compound	symmetry	theory	remark	total magnetic moment per atom [μB per atom]
ZrMn₆Sn₆ intermetallic	P6/mmm	r2SCAN meta-GGA	-	0.0
Zn₂TeSe	I4̄2d	r2SCAN meta-GGA	-	0.0
SmPdGa intermetallic	Pnma	r2SCAN meta-GGA	4f moments left out	0.0
Ta4CoAs	P4/mcc	r2SCAN+rVV10	-	0.0
Dy3MgIn	Cmcm	r2SCAN meta-GGA	4f moments left out; the magnetic order is undecided	0.0
LaHS	P6₃/mmc	r2SCAN meta-GGA	-	0.0
BaZn₂As₂O₈	P2₁/c	HSE06 hybrid DFT	-	0.0
La5Sb4S	I4/m	r2SCAN+rVV10	-	0.0